Calculated properties

r2SCAN gives SrHfS3 (P21/m) a VB1–VB2 splitting of 0.14 eV. r²SCAN+rVV10 predicts that C13H15FO2 (P-1) has a VB1–VB2 splitting of 0.00 eV. r²SCAN+rVV10 gives ordered W$_{0.5}$Mo$_{0.5}$SeS (P$\bar{6}$m2, #187) a VB1–VB2 splitting of 0.44 eV. r2SCAN predicts that NaCuHfS$_{3}$ (P2$_{1}$/m, #11) has a VB1–VB2 splitting of 0.43 eV. r²SCAN+rVV10 gives Fr$_{3}$Ag$_{3}$Bi$_{2}$ (R$\bar{3}$m, #166) a VB1–VB2 splitting of 0.12 eV. r2SCAN gives Na$_{2}$S$_{4}$O$_{6}$·2H$_{2}$O (C2, #5) a VB1–VB2 splitting of 0.08 eV. r2SCAN gives K$_{5}$IO$_{6}$ (C2/m, #12) a VB1–VB2 splitting of 0.00 eV. r2SCAN predicts that Sr3Te2O9 (P63/mmc) has a VB1–VB2 splitting of 0.00 eV. r2SCAN predicts that β-iron tetraphosphide (C2/c, #15) has a VB1–VB2 splitting of 0.21 eV. r²SCAN+rVV10 predicts that Tl5IF4 (C2/m) has a VB1–VB2 splitting of 0.14 eV. r²SCAN+rVV10 predicts that Rb$_{2}$PoCl$_{6}$ (Fm$\bar{3}$m, #225) has a VB1–VB2 splitting of 0.47 eV. r²SCAN+rVV10 gives KBeInCl$_{4}$ (P2$_{1}$/m, #11) a VB1–VB2 splitting of 0.00 eV. r2SCAN predicts that Ca3(PO4)2 (P21/c) has a VB1–VB2 splitting of 0.00 eV. r2SCAN gives Li$_{5}$PSe$_{4}$F$_{2}$ (Amm2, #38) a VB1–VB2 splitting of 0.57 eV. r²SCAN+rVV10 gives GaAsSeS$_{3}$ (P1, #1) a VB1–VB2 splitting of 0.33 eV. r2SCAN gives BaAgRhF$_{6}$ (P312, #149) a VB1–VB2 splitting of 0.00 eV. r2SCAN predicts that Sr$_{2}$MgWN$_{4}$ (Pmmn, #59) has a VB1–VB2 splitting of 0.00 eV. r2SCAN gives Ag2PHSe4 (P1) a VB1–VB2 splitting of 0.46 eV. r2SCAN predicts that Ba$_{3}$Al$_{2}$N$_{4}$ (C2/c, #15) has a VB1–VB2 splitting of 0.01 eV. r²SCAN+rVV10 predicts that ordered CsAuSe$_{0.5}$S$_{0.5}$ (Amm2, #38) has a VB1–VB2 splitting of 1.17 eV. r²SCAN+rVV10 predicts that ZnIn$_{3}$AsSe$_{4}$ (P1, #1) has a VB1–VB2 splitting of 0.01 eV. r2SCAN gives CsSi(P$_{2}$O$_{7}$)F (P2$_{1}$, #4) a VB1–VB2 splitting of 0.00 eV. r²SCAN+rVV10 gives Pb₂Se₆Tl₂U (C2/m) a VB1–VB2 splitting of 0.01 eV. r2SCAN gives BaSi(BO$_{3}$)$_{2}$ (R$\bar{3}$, #148) a VB1–VB2 splitting of 0.34 eV. r2SCAN predicts that rhombohedral BiAlO$_{3}$ (R3c, #161) has a VB1–VB2 splitting of 0.26 eV. r²SCAN+rVV10 gives K$_{2}$ThSe$_{3}$ (C2/m, #12) a VB1–VB2 splitting of 0.00 eV. r2SCAN predicts that KDyMo2O8 (Pbcn) has a VB1–VB2 splitting of 0.00 eV. r2SCAN gives CaMgS$_{2}$ (R$\bar{3}$m, #166) a VB1–VB2 splitting of 0.04 eV. r²SCAN+rVV10 gives PbH2F6 (C2/c) a VB1–VB2 splitting of 0.00 eV. r2SCAN predicts that KGaF4 (Pnma) has a VB1–VB2 splitting of 0.00 eV. r²SCAN+rVV10 gives Rb3PaS8 (I-42m) a VB1–VB2 splitting of 0.28 eV. r²SCAN+rVV10 predicts that ordered CaTe$_{0.5}$Se$_{0.5}$ (P4/mmm, #123) has a VB1–VB2 splitting of 0.00 eV.